Calculated properties

r2SCAN run on EuAl2Ge [Pnma] finished: per-atom electron population of the occupied Eu(5d) states = 1.8, band center ε_5d − E_F of occupied Eu states = -3.04 eV, per-atom electron population of the occupied Eu(4f) states = 6.8, band center ε_4f − E_F of occupied Eu states = -0.43 eV, per-atom electron population of the occupied Al(3p) states = 2.0, band center ε_3p − E_F of occupied Al states = -3.72 eV
r2SCAN+rVV10 run on PtTeCl [P4_2/mmc] finished: per-atom electron population of the occupied Pt(5d) states = 8.7, band center ε_5d − E_F of occupied Pt states = -4.09 eV, per-atom electron population of the occupied Te(5s) states = 1.9, band center ε_5s − E_F of occupied Te states = -12.39 eV, per-atom electron population of the occupied Te(5p) states = 3.9, band center ε_5p − E_F of occupied Te states = -4.42 eV
r2SCAN run on Sr7La [Fm-3m] finished: per-atom electron population of the occupied La(5d) states = 2.8, band center ε_5d − E_F of occupied La states = -0.55 eV, per-atom electron population of the occupied La(4f) states = 0.025
r2SCAN+rVV10 run on (NH4)2SnF6 [P-3m1] finished: per-atom electron population of the occupied N(2p) states = 4.2, band center ε_2p − E_VBM of occupied N states = -5.08 eV, per-atom electron population of the occupied H(1s) states = 0.4, band center ε_1s − E_VBM of occupied H states = -5.14 eV, per-atom electron population of the occupied Sn(5s) states = 0.5, band center ε_5s − E_VBM of occupied Sn states = -4.80 eV
r2SCAN run on A15 V3Sb finished: per-atom electron population of the occupied V(3d) states = 4.1, band center ε_3d − E_F of occupied V states = -1.49 eV, per-atom electron population of the occupied Sb(5s) states = 1.4, band center ε_5s − E_F of occupied Sb states = -10.92 eV, per-atom electron population of the occupied Sb(5p) states = 3.7, band center ε_5p − E_F of occupied Sb states = -4.49 eV
r2SCAN+rVV10 run on KIn5Te8 [C2/m] finished: per-atom electron population of the occupied K(3p) states = 6.0, band center ε_3p − E_VBM of occupied K states = -14.48 eV, per-atom electron population of the occupied In(5s) states = 1.1, band center ε_5s − E_VBM of occupied In states = -5.69 eV, per-atom electron population of the occupied In(5p) states = 1.7, per-atom electron population of the occupied Te(5s) states = 1.7
r2SCAN run on Ho5Ni2Bi [I4/mcm] finished: per-atom electron population of the occupied Ho(5d) states = 2.1, band center ε_5d − E_F of occupied Ho states = -1.80 eV, per-atom electron population of the occupied Ni(3d) states = 8.8, band center ε_3d − E_F of occupied Ni states = -2.00 eV, per-atom electron population of the occupied Bi(6s) states = 1.6, band center ε_6s − E_F of occupied Bi states = -11.49 eV
r2SCAN run on Ag4InSb [F-43m] finished: per-atom electron population of the occupied Ag(4d) states = 9.8, band center ε_4d − E_F of occupied Ag states = -4.84 eV, per-atom electron population of the occupied In(5s) states = 1.6, band center ε_5s − E_F of occupied In states = -4.64 eV, per-atom electron population of the occupied In(5p) states = 2.0, band center ε_5p − E_F of occupied In states = -3.62 eV